{"compound": "isolated N adatom on the bare RuO2(110) surface", "method": "rev-vdW-DF2", "remark": "the adatom is metastable, as it's lower once it enters or rearranges the surface", "distance to the nearest Ru atom (at its lowest site) [Å]": 1.62, "height above the clean surface's outermost atom (at its lowest site) [Å]": 0.81, "Bader charge (at its lowest site) [e]": -0.37, "magnitude of its Hirshfeld spin moment (at its lowest site) [μB]": 0.01}
{"compound": "isolated H adatom on the bare RuAl(110) surface", "method": "rev-vdW-DF2", "distance to the nearest Ru atom (at its lowest site) [Å]": 1.81, "height above the clean surface's outermost atom (at its lowest site) [Å]": 0.97, "Bader charge (at its lowest site) [e]": -0.36, "magnitude of its Hirshfeld spin moment (at its lowest site) [μB]": 0.00}
{"compound": "single Ag adatom on 3% biaxially tensile-strained Ru(0001)", "method": "r2SCAN+rVV10", "distance to the nearest Ru atom (at the easiest hop's saddle) [Å]": 2.66, "height above the clean surface's outermost atom (at the easiest hop's saddle) [Å]": 2.22, "Bader charge (at the easiest hop's saddle) [e]": 0.01, "magnitude of its Hirshfeld spin moment (at the easiest hop's saddle) [μB]": 0.00}
{"compound": "a single Pt adatom on one layer of pseudomorphic Ru on Pt(111)", "method": "GGA-PBEsol", "remark": "the added element's arrangement is assumed", "distance to the nearest Ru atom (at the easiest hop's saddle) [Å]": 2.41, "height above the clean surface's outermost atom (at the easiest hop's saddle) [Å]": 1.76, "Bader charge (at the easiest hop's saddle) [e]": -0.36, "magnitude of its Hirshfeld spin moment (at the easiest hop's saddle) [μB]": 0.00}